BaZrO₂ (space group I4/mmm, no. 139) by r²SCAN => formation enthalpy -2.85 eV atom⁻¹
PbCuO2 (space group P-3m1) by r²SCAN+U+rVV10 => formation enthalpy -0.90 eV atom⁻¹
CsBa₂Be₂(BC₄O₁₂)(CO₃)₂ (space group I-42d, no. 122) by HSE06 => formation enthalpy -2.04 eV atom⁻¹
KAgF4 (space group Cmcm) by HSE06 => formation enthalpy -1.75 eV atom⁻¹
Li₃O (space group Pm-3m, no. 221) by r²SCAN => formation enthalpy -1.31 eV atom⁻¹
Zn₃InN₃ (space group I4₁/amd, no. 141) by r²SCAN => formation enthalpy -0.04 eV atom⁻¹
SrVO₃F (space group Pnma, no. 62) by r²SCAN => formation enthalpy -3.08 eV atom⁻¹
La3ZrN4 (space group C2/m) by r²SCAN => formation enthalpy -1.63 eV atom⁻¹
VPt2Al3 (space group P-3m1) by r²SCAN => formation enthalpy -0.88 eV atom⁻¹
Ag₃BiCl₇ (space group Cm, no. 8) by rev-vdW-DF2 => formation enthalpy -0.71 eV atom⁻¹
Y₂TiO₂N₂ (space group R3m, no. 160) by r²SCAN => formation enthalpy -2.68 eV atom⁻¹
Zn₂SnSb₂Te (space group R3m, no. 160) by r²SCAN+rVV10 => formation enthalpy -0.18 eV atom⁻¹
Co2Sc2Se5 (space group Cm) by r²SCAN+rVV10 => formation enthalpy -1.20 eV atom⁻¹
BaGa₅Si₃ (space group P2₁/m, no. 11), spin-paired calculation by r²SCAN => formation enthalpy -0.22 eV atom⁻¹
Sr2ZrSe4 (space group Pbam) by r²SCAN => formation enthalpy -2.00 eV atom⁻¹
ordered In₀.₅Al₀.₅Sb (space group P-4m2, no. 115) by r²SCAN+rVV10 => formation enthalpy -0.21 eV atom⁻¹